Calculated properties

NbSi (space group P213) was studied in HSE, where its density of states within about 0.2 eV of the Fermi level equals 0.303 states/eV per atom.

Within optPBE-vdW, tetragonal CdHf (space group P4/nmm) is found to have a density of states within about 0.2 eV of the Fermi level of 0.584 states/eV per atom.